Computed values

polar orthorhombic (Pca21) ZrO2 with Ta on 6.25% of the cation sites and N on 3.12% of the anion sites, stress-free, one quasi-random Zr30Ta2O62N2 cell, lowest unconstrained path found for polarization reversal in 32 formula units by HSE06 on r2SCAN+rVV10 geometries (remark: not checked against measurements) => polarization switching barrier 40.6 meV per formula unit
polar orthorhombic (Pca21) HfO2 with uncompensated vacancies on 3.12% of the O sites, (111) film at +2% biaxial strain, Hf32O62 cell, lowest unconstrained path found for polarization reversal in 32 formula units by HSE06 on r2SCAN+rVV10 geometries (remark: not checked against measurements; the saddle is unconfirmed; a path that begins at a vacancy wasn't tried) => polarization switching barrier 37.9 meV per formula unit
polar orthorhombic Hf₀.₅Zr₀.₅O₂ (space group 29) with a cation-site Ti fraction of 12.5%, (111) film at 0% biaxial strain, one quasi-random Hf14Zr14Ti4O64 cell, uniform polarization reversal with oxygen crossing the cation planes, through Pbcm by DFT-PBEsol (remark: not checked against measurements) => polarization switching barrier 121.8 meV per formula unit, energy of the polarization-reversed state with respect to the starting state, for a fixed dopant arrangement 0.5 meV per formula unit, c-axis spontaneous polarization, half the polarization change on switching 69.2 μC/cm2
ZnS (wurtzite), Cd content 4.17% of cation sites, stress-free, one quasi-random Zn46Cd2S48 cell, uniform polarization reversal through the layered hexagonal structure by r2SCAN+rVV10 (remark: not checked against measurements) => polarization switching barrier 342.1 meV per formula unit, energy of the polarization-reversed state with respect to the starting state, for a fixed dopant arrangement 0.0 meV per formula unit, c-axis spontaneous polarization, half the polarization change on switching 63.7 μC/cm2